Simulation summary

## Fe6Mn2CaSr7O24 (Amm2)
DFT-HSE06 results
calculated energy band gap: 0.00 eV

## SnV4SiC2 (P-6m2)
DFT-r2SCAN results
net magnetization: 0.08 μB per atom